| formula | system | theory | result |
|---|---|---|---|
| hydrogen-covered germanium (111) surface | neutral C atom on Ge's site, periodic surface cell, 1.25 nm² | r2SCAN+rVV10 | average C-host bond distance d_avg (surface atomic layer) 2.08 Å; average bond distance ⟨r⟩ to the surrounding host atoms for C in the second atomic plane 2.06 Å; mean C–host bond distance with C in the 3rd atomic layer 2.09 Å; mean length of the C atom's bonds to the host (in the fourth atomic layer) 2.11 Å; mean length of the C atom's bonds to the host (in the eighth atomic layer) 2.12 Å |
| clean Si(001)-2×1 whose outermost atomic layer is P | neutral C atom on Si's site, periodic surface cell, 2.36 nm² | r2SCAN+rVV10 | mean length of the C atom's bonds to the host (in the ninth atomic layer) 2.01 Å |
| bare GaAs(110) surface | neutral C atom on As's site, periodic surface cell, 1.35 nm² | r2SCAN+rVV10 | average C-host bond distance d_avg (surface atomic layer) 1.98 Å; average bond distance ⟨r⟩ to the surrounding host atoms for C in the second atomic plane 2.02 Å; mean C–host bond distance with C in the 3rd atomic layer 2.04 Å; mean length of the C atom's bonds to the host (in the fourth atomic layer) 2.04 Å; d_avg of the C–host bonds with C in atomic layer 6 2.04 Å |
| hydrogen-covered silicon (110) surface | neutral C atom on Si's site, periodic surface cell, 1.25 nm² | r2SCAN+rVV10 | average C-host bond distance d_avg (surface atomic layer) 1.95 Å; average bond distance ⟨r⟩ to the surrounding host atoms for C in the second atomic plane 1.98 Å; mean C–host bond distance with C in the 3rd atomic layer 2.00 Å; mean length of the C atom's bonds to the host (in the fourth atomic layer) 2.01 Å; d_avg of the C–host bonds with C in atomic layer 6 2.01 Å |